Simulation summary

La3AuSn3 (C2/m, no. 12) / r2SCAN / electrons per atom (filled shells, Sn 5s): 1.4 / band centre from the Fermi level (filled shells, Sn 5s): -7.38 eV / electrons per atom (filled shells, Sn 5p): 2.8 / band centre from the Fermi level (filled shells, Sn 5p): -2.17 eV
BaAgInGa2 (Imm2, no. 44) / r2SCAN / volume: 25 Å³/atom
C5H6F6O2 (P1, no. 1) / r2SCAN+rVV10 shifted to the HSE06 gap / refractive index at long wavelengths: 1.47 / electronic permittivity: 2.16 / refractive index at 589 nm: 1.48 / birefringence at long wavelengths: 0.038 / birefringence at 589 nm: 0.039 / Abbe number: 99
C34H28CoN4O10 (P-1) / r2SCAN+rVV10 / electron effective mass: 6.60 m_e
Hf4GaC3 (P6_3/mmc, no. 194) / r2SCAN / states at Fermi level with spin-orbit coupling: 0.15 per eV per atom
CaLaRu6B4 (Pmmm) / r2SCAN / plasma frequency: 3.82 eV / rms Fermi velocity: 3.38 ×10⁵ m/s / resistivity times mean free path: 13.1 ×10⁻¹⁶ Ω m² / lowest plasma frequency: 2.59 eV / highest plasma frequency: 5.25 eV / resistivity times mean free path along best axis: 7.81 ×10⁻¹⁶ Ω m²
C22H28N6O8Zn (P-1) / r2SCAN+rVV10 / gap slope with pressure: -91.4 meV/GPa / calculated gap slope with log volume: 1.59 eV / calculated least direct gap slope with log volume: 1.59 eV / hydrostatic bulk modulus: 17.4 GPa
Ag2Te2O5 (Ima2, no. 46) / r2SCAN+rVV10 shifted to the HSE06 gap / refractive index at 589 nm (along a): 2.43 / refractive index at 589 nm (along b): 2.32 / refractive index at 589 nm (along c): 2.24
Mg4ZnO4(OH)2 (P-3m1) / r2SCAN+rVV10 / hole mass (in the ab plane): 2.1 m_e
CaLaCuGaO5 (Cm) / r2SCAN / Neel temperature: 252 K / mean field temperature: 455 K / Curie Weiss temperature: -244 K / magnon bandwidth: 487 meV / fastest magnon speed: 170 km/s / slowest magnon speed: 17 km/s
ordered BaZn2Sn0.5Si1.5 (P4mm, no. 99) / r2SCAN / states at Fermi level with spin-orbit coupling: 0.16 per eV per atom
Sc4PtAu3 (Pmm2) / r2SCAN / elastic constant (C11): 126 GPa / elastic constant (C12): 86.5 GPa / elastic constant (C13): 83.2 GPa / elastic constant (C22): 172 GPa / elastic constant (C23): 108 GPa / elastic constant (C33): 182 GPa